First-principles data

ScAlSi in P-62m | DFT-r2SCAN | E_form -0.58 eV/atom